DFT results

| crystal | system | theory | remark | result |
|---|---|---|---|---|
| amorphous MoO3 with 4.1 OH per nm² (a model of molybdenum's native oxide) | H2 adsorbed on a full inhibitor layer of aniline (bound by aniline + OH* → C6H6N* + H2O; 2.7 per nm²), 1.46 nm² cell, gas at 10 Pa | transition-state theory on r²SCAN+rVV10 | this method missed its lab check on layers' densities and losses; one patch of a glass that a learned potential made | log10(equilibrium coverage) of the molecularly adsorbed species at 250 °C, as a fraction of sites and with reactions neglected -7.1 |
| bare TiN(100) | bis(ethylcyclopentadienyl)ruthenium adsorbed on a full inhibitor layer of 2,2,6,6-tetramethyl-3,5-heptanedione (enol) (bound by Hthd → C11H19O2* + ½ H2; 1.7 per nm²), less one molecule per cell,, 1.78 nm² cell, gas at 10 Pa | transition-state theory on rev-vdW-DF2//r²SCAN+rVV10 | not checked against measurements; with estimated vibrations | log10(equilibrium coverage) of the molecularly adsorbed species at 250 °C, as a fraction of sites and with reactions neglected -3.9 |
| amorphous SiO2 with 4.1 OH/nm² | tris(methylcyclopentadienyl)yttrium adsorbed on a full inhibitor layer of (dimethylamino)trimethylsilane (bound by SiMe3(NMe2) + H* → SiC3H9* + C2H7N; 2.8 per nm²), less one molecule per cell,, 1.45 nm² periodic slab, gas held at 10 Pa | transition-state theory on optB88-vdW//r²SCAN+rVV10 | not checked against measurements; one patch of a glass that a learned potential made; the slab has a lower form; with estimated vibrations | log10(equilibrium coverage) of the molecularly adsorbed species at 250 °C, as a fraction of sites and with reactions neglected -3.0 |
| bare Ru(10-10) | MoCl5 adsorbed on a full inhibitor layer of (dimethylamino)trimethylsilane (bound by SiMe3(NMe2) → SiC5H14N* + ½ H2; 2.2 per nm²), 0.92 nm² cell, gas at 10 Pa | transition-state theory on optB88-vdW//r²SCAN+rVV10 | not checked against measurements; its electronic state is in doubt; r2SCAN+rVV10's magnetism here may be an artefact; with estimated vibrations | log10(equilibrium coverage) of the molecularly adsorbed species at 400 °C, as a fraction of sites and with reactions neglected 0.0 |
| ZnO(0001) (wurtzite, hydroxylated, bridging OH 5.6/nm²) | MoCl5 adsorbed on a full inhibitor layer of aniline (bound by aniline + OH* → C6H6N* + H2O; 4.9 per nm²), less one molecule per cell,, 1.44 nm² periodic slab, gas held at 10 Pa | transition-state theory on HSE06-D3(BJ)//r²SCAN+rVV10 | not checked against measurements; its electronic state is in doubt; the adsorbed precursor is ionized, so this holds only at about one per cell; the polar slab has an unscreened field; with estimated vibrations | log10(equilibrium coverage) of the molecularly adsorbed species at 400 °C, as a fraction of sites and with reactions neglected -5.9 |
| Cu(111) (clean surface) | tricarbonyl(trimethylenemethane)ruthenium adsorbed on a full inhibitor layer of p-toluidine (bound by toluidine → C7H8N* + ½ H2; 4.0 per nm²), 1.48 nm² periodic slab, gas held at 10 Pa | transition-state theory on rev-vdW-DF2//r²SCAN+rVV10 | not checked against measurements; with estimated vibrations | log10(equilibrium coverage) of the molecularly adsorbed species at 250 °C, as a fraction of sites and with reactions neglected -11.0 |
| bare NiSi(010) surface, indexed in Pnma with b as the shortest axis | bis(ethylcyclopentadienyl)ruthenium adsorbed on a full inhibitor layer of aniline (bound by aniline → C6H6N* + H*; 2.7 per nm²), 1.13 nm² periodic slab, gas held at 10 Pa | transition-state theory on optB88-vdW//r²SCAN+rVV10 | not checked against measurements; the slab has a lower form; with estimated vibrations | log10(equilibrium coverage) of the molecularly adsorbed species at 250 °C, as a fraction of sites and with reactions neglected -3.4 |
| W(110) (clean surface) | (cyclopentadienyl)tris(dimethylamido)hafnium adsorbed on a full inhibitor layer of butanethiol (bound by BuSH → C4H9S* + ½ H2; 6.1 per nm²), 1.48 nm² periodic slab, gas held at 10 Pa | transition-state theory on r²SCAN+rVV10 | not checked against measurements; with estimated vibrations | log10(equilibrium coverage) of the molecularly adsorbed species at 250 °C, as a fraction of sites and with reactions neglected -11.0 |